DFT results

crystal	system	method	remark	Gibbs free energy of activation ΔG‡ at 25 °C for the greatest climb from the reactants or any previously reached minimum [kJ mol⁻¹]	decadic logarithm of the Eyring–Polanyi rate per bond in s⁻¹ at 25 °C with etchant at 1 mol dm⁻³
aqueous cleavage of the Si-O bond of Si(CH=CH2)(OH)2-OSiH3 (a cluster model of a low-k film or a silane's monolayer) by F⁻	3 further explicit waters, etchant at 1 mol/L, associative path	DLPNO-CCSD(T)/CBS//B3LYP-D4 plus ωB97M-V/SMD solvation	this method missed its lab check	63.5	1.7